With r²SCAN on r²SCAN+rVV10 geometries, we obtain for a surface Ru atom (bonded to 3 H and 9 Ru, and to Al of the adsorbate; level with the adsorbate-free surface's top heavy atom) beside intact adsorbed AlH3(NMe3) on H/Ru(0001) (1 ML, fcc hollow) (0.99 nm⁻² coverage) a ground-state partial charge on Ru from Bader analysis of -0.06 e and a Bader charge on core-ionised Ru, counting the hole's positive charge of -0.33 e.